Calculated properties

* cubic indium(III) oxide, Ru at the In position, charge +1, spin 1, on the In site with 6 O at a mean 2.18 Å, about Ci symmetry, nucleus: In with 6 O at 2.12 to 2.22 Å, 3.83 Å from the atom with the most spin, mean of 2 alike: r2SCAN on HSE06 geometries (remark: the isotropic part lacks core polarization) isotropic ¹¹⁵In hyperfine coupling a 3.72 MHz, axial ¹¹⁵In hyperfine coupling b (A∥ = a + 2b) 0.44 MHz